Simulation summary

r2SCAN gives Au_Pt in BaPt₂Zn₄ (P4₂/mnm, no. 136) (1 out of 8) a unit-cell edge length a of 7.979 Å, a length of lattice vector c of 4.098 Å, an average of the 6 shortest interatomic distances from the doping site of 2.702 Å and a volume change per atom of 0.837 %.
r2SCAN predicts that Sb_Sn in tetragonal perovskite O₃SnTi (1 out of 8) has a unit-cell edge length a of 3.817 Å, a length of lattice vector c of 4.526 Å, an average of the 4 shortest interatomic distances from the doping site of 2.147 Å and a volume change per atom of -0.549 %.
r2SCAN gives P substituting for Se in Cu3AsSe4 (P-43m) (25% P) a unit-cell edge length a of 5.466 Å, an average of the 4 shortest interatomic distances from the doping site of 2.248 Å and a volume change per atom of -4.813 %.
r2SCAN gives Mn_Cr in Co₇Cr (Fm3̄m, no. 225) (1 out of 4) a unit-cell edge length a of 7.078 Å, an average of the 12 shortest interatomic distances from the doping site of 2.513 Å and a volume change per atom of -0.001 %.